| Crystal | Symmetry | Case | Method | Remark | Result | expt. |
|---|---|---|---|---|---|---|
| ThHfZrN₄ | Cmc2₁, no. 36 | - | r²SCAN | - | enthalpy of formation -1.87 eV per atom | - |
| ZnInF₃ | Pm3̄m, no. 221 | - | r²SCAN | - | theoretical minimum direct energy gap 3.28 eV | - |
| ScHf₅N₄ | C2/m, no. 12 | - | r²SCAN | - | crystallographic density Dx 11.90 g cm⁻³; formation energy ΔEcp relative to the most competing phases 78 meV/atom; cohesive energy of the solid 7.09 eV per atom; N(EF) 0.33 per eV per atom | - |
| Ti2Cu2GeSi | Pmn21 | - | r²SCAN | - | crystallographic density Dx 6.40 g cm⁻³; formation energy ΔEcp relative to the most competing phases 11 meV/atom; cohesive energy of the solid 4.80 eV per atom; N(EF) 0.57 per eV per atom | - |
| cubic Hf₃N₄ | - | - | HSE06 | - | enthalpy of formation -1.65 eV per atom | - |
| BiBeSiBO₆ | Pca2₁, no. 29 | - | r²SCAN+rVV10 | - | B0 80 GPa | - |
| Ti₄VCrC₆(112̄) | P2/m, no. 10 | slab: large | r²SCAN | - | Ead of H using r²SCAN -0.37 eV; Ead of S using r²SCAN -0.99 eV; r2SCAN-calculated ΔΔE_ads(H − S) 0.62 eV | - |
| LiCu₃HfTe₄ | P4̄3m, no. 215 | - | r²SCAN | - | modulus of rigidity 17 GPa; Young's modulus 45 GPa | - |
| Fe₆Ru₇Ga | R3̄, no. 148 | - | r²SCAN | - | magnetization M 0.00 μB per atom | - |
| MgGaAlSnN₄ | I4̄, no. 82 | - | HSE06 | - | theoretical VBM–CBM gap 2.90 eV | - |
| K₃NaNi₄Si₄O₁₄ | P312, no. 149 | - | r²SCAN+U | - | volume per atom 11.0 A^3/atom | - |
| LaSi | Cmcm | - | r²SCAN+rVV10 | - | enthalpy of formation -0.82 eV per atom | LaSi (Pnma): formation enthalpy -130 kJ/mol (298 K) |
| Ba2LaIn4B4N4 | Fmm2 | - | r²SCAN | - | crystallographic density Dx 5.15 g cm⁻³; formation energy ΔEcp relative to the most competing phases 107 meV/atom; cohesive energy of the solid 5.08 eV per atom; N(EF) 0.44 per eV per atom | - |
| TiNb3S6 | P6322 | - | r²SCAN+rVV10 | - | modulus of rigidity 73 GPa; Young's modulus 176 GPa | - |
| Rb₃Mg₂BrCl₆ | P4/mmm, no. 123 | - | HSE06 | - | theoretical VBM–CBM gap 5.19 eV | - |
| HfGe₇O₁₆ | P2, no. 3 | - | r²SCAN | - | B0 15 GPa | - |
| TlAuS₂ | Pnnm, no. 58 | - | HSE06 | - | theoretical VBM–CBM gap 0.77 eV | - |
| Ba3MgAu4 | Cmcm | - | r²SCAN | - | enthalpy of formation -0.75 eV per atom | - |
| CsMg₄B₃N₆ | C2/m, no. 12 | - | HSE06 | - | theoretical VBM–CBM gap 2.33 eV | - |
| Ba2AuO3 | Immm | - | r²SCAN+rVV10 | - | crystallographic density Dx 7.93 g cm⁻³; formation energy ΔEcp relative to the most competing phases 56 meV/atom; cohesive energy of the solid 4.90 eV per atom; N(EF) 0.07 per eV per atom | - |
| Hg2Zr12N11 | P-3m1 | - | r²SCAN | - | Wulff-averaged surface energy 1.30 J/m²; fraction of the Wulff shape covered by the predominant {hkl} family 49 %; particle flatness (Wulff model) 1.86; crystal elongation from the Wulff construction 1; particle sphericity from the Wulff construction 0.80; 5 nm particle formation energy -1.565 eV per atom | - |
| MnPd5Cd2 | C2/m | (001) surface | RPBE | on (001), S next to Cd and Pd, H to Pd | E_ads(dissociated H₂S, adjacent fragments, RPBE) -0.28 eV | - |
| BaLaWReN₆ | R3, no. 146 | - | r²SCAN | - | crystallographic density Dx 8.93 g cm⁻³ | - |
| PbZrO₄ | Cmmm, no. 65 | - | HSE06 | - | theoretical VBM–CBM gap 2.45 eV | - |